* single Cu adatom on monolayer MoS2 under 1.5% of biaxial tension: r2SCAN+rVV10 (remark: this method missed its lab check on metal adatoms) adsorption energy from the free atom (negative if bound) -1.871 eV
* single adatom of Cu on the Ir(111) substrate capped with one pseudomorphic Rh layer: RPBE (remark: the same calculation in r2SCAN+rVV10 missed its lab check on metal adatoms; the added element's arrangement is assumed) adsorption energy from the free atom (negative if bound) -2.621 eV
* single Cu adatom on Ta(110) with Ni in a quarter of its top layer: RPBE (remark: the same calculation in r2SCAN+rVV10 missed its lab check on metal adatoms; the added element's arrangement is assumed) adsorption energy from the free atom (negative if bound) -3.103 eV
* single adatom of Ru on the Cu(100) substrate capped with one pseudomorphic Pd layer: RPBE (remark: the same calculation in r2SCAN+rVV10 missed its lab check on metal adatoms; the adatom is metastable, as it's lower once it enters or rearranges the surface; the adatom is partly embedded, or the surface buckles under it; the added element's arrangement is assumed) adsorption energy from the free atom (negative if bound) -3.571 eV
* Mo adatom on pseudomorphic 2 ML Nb/W(110): r2SCAN+rVV10 (remark: this method missed its lab check on metal adatoms; the added element's arrangement is assumed) adsorption energy from the free atom (negative if bound) -3.740 eV
* isolated Al adatom on Mo(110): r2SCAN+rVV10 (remark: this method missed its lab check on metal adatoms) adsorption energy from the free atom (negative if bound) -4.215 eV
* single adsorbed molybdenum atom on (111)-oriented rhodium strained 1.5% in biaxial tension: PBEsol (remark: the same calculation in r2SCAN+rVV10 missed its lab check on metal adatoms) adsorption energy from the free atom (negative if bound) -5.846 eV
* isolated Ag adatom on H-terminated Si(100)-(2×1) (one H per dimer atom): r2SCAN+rVV10 (remark: this method missed its lab check on metal adatoms; it lies within the top layers, so is no ordinary adatom) adsorption energy from the free atom (negative if bound) -1.197 eV
* isolated C adatom on Ni(111): RPBE (remark: not checked against measurements) adsorption energy from the free atom (negative if bound) -6.419 eV
* single Ru adatom on Ru(0001) with 25% of the surface-layer atoms replaced by Mg: PBEsol (remark: the same calculation in r2SCAN+rVV10 missed its lab check on metal adatoms; the added element's arrangement is assumed) adsorption energy from the free atom (negative if bound) -6.816 eV
* single Pt adatom on Pt(111) with 1/4 ML of adsorbed O: RPBE (remark: the same calculation in r2SCAN+rVV10 missed its lab check on metal adatoms; the adatom is metastable, as it's lower once it enters or rearranges the surface; the added element's arrangement is assumed) adsorption energy from the free atom (negative if bound) -3.378 eV
* a single Mo adatom on bare GaAs(110): HSE06+D3(BJ)//r2SCAN+rVV10 (remark: the same calculation in r2SCAN+rVV10 missed its lab check on metal adatoms; it lies within the top layers, so is no ordinary adatom; D3's coefficients switch near this geometry; functionals disagree on its spin) adsorption energy from the free atom (negative if bound) -2.922 eV